formula  space group  method  distance to the next valence band [eV]
Y2TeSe2  Immm  r²SCAN+rVV10  0.10
BaCrO₄ (barium chromate(VI))  I4₁/a  DFT-r2SCAN  0.02
wurtzite indium monoantimonide  P6₃mc  r²SCAN+rVV10  0.00
Ba2SiSe4  Ama2  r²SCAN+rVV10  0.00